{"compound": "titanium monosilicide", "space_group": "Pnma, no. 62", "system": "I bound to the Ti vacancy, I with 6 Si and 4 Ti neighbors, host Si shifted off the regular lattice positions", "method": "r²SCAN", "Bader charge on I [e]": -0.69, "V_Bader(I) [Å3]": 23.7}